First-principles data

Compound	Space group	Case	Theory	Result
Cu<sub>3</sub>InY<sub>4</sub>	Im-3m	-	WC	electronic DOS in a window of about ±0.4 eV centered on the Fermi energy 0.863 states/eV per atom
PtPdS<sub>2</sub>	Pmm2	Cu substituting for Pt (CuPt) (site 2 of 2), 1 of 8 replaced	DFT-PBEsol	cell parameter a 3.466 Å; cell length b 6.085 Å; unit-cell parameter c 6.945 Å; avg. dopant–NN distance (4 neighbors) 2.274 Å; volumetric strain based on volume per atom -0.171 %